{"compound": "intermetallic ZrGa₂Al", "space_group": "I4̄m2, #119", "method": "DFT (PBEsol)", "C13 [GPa]": 48.04, "C33 [GPa]": 210.1, "C44 [GPa]": 86.07, "polycrystalline Poisson's ratio ν (Hill average)": 0.201, "longitudinal sound velocity vl (polycrystalline) [km/s]": 5.933, "transverse elastic wave velocity in the polycrystal [km/s]": 3.628}
{"compound": "LaCr₂Si₂C", "space_group": "P4/mmm, #123", "system": "neutral point defect Si_Cr, vs. pure elements, 24 atoms/cell", "method": "hybrid DFT (HSE06)", "remark": "doubtful: it includes the strain energy of another functional's geometry", "defect formation enthalpy ΔHf [eV]": -1.74}
{"compound": "intermetallic Ti₃WCo₂", "space_group": "P4/mmm, #123", "method": "SevenNet-0 (machine-learned potential)", "bulk elastic modulus [GPa]": 176}
{"compound": "Ga₂SeS", "space_group": "R3m, #160", "system": "sheet, number of layers: 2", "method": "r2SCAN+D3(BJ)", "avg. NN distance rNN [Å]": 2.393, "thickness between the outermost atoms [Å]": 12.59, "average layer-to-layer distance [Å]": 7.921}
{"compound": "intermetallic TaWMo₂", "space_group": "Immm, #71", "system": "(010) surface, 11.2 Å thick film", "method": "DFT (r2SCAN)", "calculated energy band gap [eV]": 0.00}
{"compound": "intermetallic Y₃Ru₂Al₉", "space_group": "Immm, #71", "system": "neutral point defect v_Ru, vs. pure elements, 28 atoms/cell", "method": "DFT (r2SCAN)", "defect formation enthalpy ΔHf [eV]": 2.48}
{"compound": "Ti3Fe", "space_group": "C2/m", "method": "DFT (PBEsol)", "electronic density of states near the Fermi level (within about 0.4 eV) [states/eV per atom]": 1.028}
{"compound": "Sr₃MgY₃S₈ (strontium magnesium yttrium sulfide)", "space_group": "R3̄m, #166", "method": "DFT (r2SCAN)", "electronic density of states near the Fermi level (within about 0.4 eV) [states/eV per atom]": 0.194}
{"compound": "RuCoNi₂Si₈ (ruthenium cobalt nickel silicide)", "space_group": "I4/mmm, #139", "system": "neutral point defect Ni_Si (site 2 of 2), 24-atom supercell", "method": "DFT (r2SCAN)", "mean radial displacement of the defect's first coordination shell (positive outward) [Å]": 0.000, "maximum host-atom displacement [Å]": 0.095}
{"compound": "Hf₂Ru₆C (hafnium ruthenium carbide)", "space_group": "Fm3̄m, #225", "method": "DFT (PBEsol)", "lowest zone-centre optic mode frequency (negative when imaginary) [cm^-1]": 98.43}
{"compound": "Ti₃TaC₂ (titanium tantalum carbide)", "space_group": "R3̄m, #166", "system": "neutral point defect Xeᵢ, 24-atom supercell", "method": "DFT (PBEsol)", "electronic density of states near the Fermi level (within about 0.4 eV) [states/eV per atom]": 0.585}
{"compound": "CaPuO4", "space_group": "R-3m", "system": "(11-20) surface, 3.8 Å film", "method": "PBEsol+U", "conduction band minimum below the vacuum level [eV]": 3.98}
{"compound": "Ge₄Si₅C₃", "space_group": "P3m1, #156", "system": "neutral point defect Ge_C (site 2 of 3), 36-atom supercell", "method": "hybrid DFT (HSE06)", "electronic density of states near the Fermi level (within about 0.4 eV) [states/eV per atom]": 0.112}
{"compound": "CsCl-type OsAl", "system": "(110) surface, 8.5 Å thick film", "method": "HSEsol", "electronic density of states near the Fermi level (within about 0.2 eV) [states/eV per atom]": 0.590}
{"compound": "intermetallic SrAu₄Sn", "space_group": "F4̄3m, #216", "system": "neutral point defect Au_Sn, 24-atom supercell", "method": "hybrid DFT (HSE06)", "calculated energy gap between occupied and unoccupied states [eV]": 0.000}
{"compound": "VNi₂Ru₂Si₃ (vanadium nickel ruthenium silicide)", "space_group": "P4̄m2, #115", "method": "hybrid DFT (HSE06)", "calculated energy band gap [eV]": 0.00}
{"compound": "intermetallic Ti₂Ni₂Ga", "space_group": "P4/mbm, #127", "method": "hybrid DFT (HSE06)", "electronic density of states near the Fermi level (within about 0.2 eV) [states/eV per atom]": 0.378}
{"compound": "intermetallic Ta₄V₂MnCo₅", "space_group": "Amm2, #38", "method": "SevenNet-0 (machine-learned potential)", "heat of formation [eV per atom]": -0.27}
{"compound": "ZnIn₂Se₂S₂", "space_group": "Cmm2, #35", "method": "vdW-DF", "CBM effective mass [mₑ]": 0.15}
{"compound": "intermetallic ScHfIr₂", "space_group": "I4/mmm, #139", "system": "(100) surface, 4.4 Å thick film", "method": "BEEF-vdW", "electronic density of states near the Fermi level (within about 0.2 eV) [states/eV per atom]": 0.636}
{"compound": "Y₈Ge₅Sn", "space_group": "I4̄, #82", "system": "point defect Al_Ge (site 1 of 2), doped with 20% aluminum", "method": "DFT (PBEsol)", "electronic density of states near the Fermi level (within about 0.4 eV) [states/eV per atom]": 0.572}
{"compound": "Cu₄Zn₂SnGeSe₈", "space_group": "C2, #5", "method": "DFT (PBEsol)", "heat of formation [eV per atom]": -0.35}
{"compound": "RuO₃ (ruthenium trioxide)", "space_group": "P6₃22, #182", "method": "DFT-LDA", "electronic density of states near the Fermi level (within about 0.4 eV) [states/eV per atom]": 0.446}
{"compound": "intermetallic Ir₂RhAl₈", "system": "(001) film, ≈11-Å-thick layer with the outermost Al substituted by Pt, indices in the ordered crystal's lattice basis", "method": "hybrid DFT (HSE06)", "workfunction [eV]": 5.09}
{"compound": "CsCl-type CsH", "space_group": "Pm-3m", "system": "(110) surface, 10.5 Å film", "method": "DFT (PBEsol)", "ionization potential [eV]": 2.83}
{"compound": "LaY₃O₆ (lanthanum yttrium oxide)", "space_group": "R3, #146", "system": "neutral point defect v_Y (site 3 of 3), vs. pure elements, 70 atoms/cell", "method": "r2SCAN+rVV10", "defect formation enthalpy ΔHf [eV]": 14.12}
{"compound": "Ge₂HfTiO₆", "space_group": "R3m, #160", "system": "(112̄0) surface, 11.2 Å thick film", "method": "HISS", "ionization potential [eV]": 4.98}
{"compound": "Ti₂NbSb (titanium niobium antimonide)", "system": "(110) film, ≈10-Å-thick layer with the outermost Sb substituted by As, indices in the ordered crystal's lattice basis", "method": "hybrid DFT (HSE06)", "electronic density of states near the Fermi level (within about 0.2 eV) [states/eV per atom]": 0.611}
{"compound": "intermetallic NbPd₂", "space_group": "I4/mmm, #139", "system": "(100) surface, 8.4 Å thick film", "method": "mBEEF", "electronic density of states near the Fermi level (within about 0.2 eV) [states/eV per atom]": 0.782}
{"compound": "FrKCl2", "space_group": "R-3m", "system": "(11-20) surface, 7.0 Å film", "method": "PBEsol+SOC", "conduction band minimum below the vacuum level [eV]": 1.58}
{"compound": "intermetallic HfRh₆Al₅", "space_group": "Cmmm, #65", "system": "(010) surface, 6.3 Å thick film", "method": "r2SCAN+SOC", "remark": "doubtful", "electronic density of states near the Fermi level (within about 0.2 eV) [states/eV per atom]": 0.690}
{"compound": "Y₃In₃Ga₂N₈ (yttrium indium gallium nitride)", "space_group": "Pm, #6", "system": "neutral point defect v_Ga (site 2 of 2), 32-atom supercell", "method": "DFT (PBEsol)", "cell spin magnetic moment [μ_B]": 1, "maximum site-projected spin moment [μ_B]": 0.552}